Within r²SCAN, the (103) surface of CaIr2Si2 [P4/nmm] is found to have a specific surface energy of 1.5 J/m2.
ordered ZrGe₀.₅Si₁.₅ [Pmma, orthorhombic] was studied in r²SCAN, where its ΔHf equals -0.6 eV/atom.
Within HSE06, Lu4Sc4GaAl7O24 [P-1] is found to have a max. Gamma-point phonon frequency (incl. LO/TO splitting) of 797 cm⁻¹.
Within r2SCAN+rVV10, BaAl2As2 [P21/c] is found to have a cell volume per atom of 26 Å³ per atom.
Fe₃Ni [Cmmm, orthorhombic] was studied in r²SCAN, where its rigidity modulus equals 52 GPa and its Young's modulus E equals 144 GPa.
Ti₃NbN₄ [Cmmm, orthorhombic] was studied in r²SCAN, where its bulk modulus B0 equals 304 GPa.
The (310) surface of Rh4CuIn5 [P4/m] was studied in r2SCAN+rVV10, where its vacuum work function equals 4.7 eV.
GdGaO₃ [Pnma, orthorhombic] was studied in r²SCAN, where its cell volume per atom equals 11 Å³ per atom.
A (001) slab of ZrTl [Cmcm, orthorhombic] was studied in r²SCAN, where its specific surface energy equals 1.0 J/m2.
Na3Sc8Zr3S16 [R3m] was studied in PBEsol, where its density ρ equals 3.45 g/cc, its formation energy ΔEcp relative to the most competing phases equals 31 meV atom⁻¹ and its N(EF) equals 0.27 per eV per atom.
Within PBEsol, TaPd₃Te [Amm2, orthorhombic] is found to have a ΔHf of -0.4 eV/atom.
Within r²SCAN, InZr₂N₃ [R-3m, rhombohedral] is found to have a rigidity modulus of 81 GPa and a Young's modulus E of 208 GPa.
YSc₂ [P6/mmm, hexagonal] was studied in r²SCAN, where its bulk modulus B0 equals 48 GPa.
Within r2SCAN+rVV10, (H₂S)(As₄S₄) [P-1, triclinic] (no spin) is found to have a computed Eg of 2.1 eV.
A (0001) slab of BiZn₆Al₆Ir₅O₂₄ [P-3m1, trigonal] was studied in r²SCAN (remark: may be polar), where its specific surface energy equals 0.9 J/m2.
Within r²SCAN, FeNi2Pd3 [Cmmm] is found to have a rigidity modulus of 78 GPa and a Young's modulus E of 206 GPa.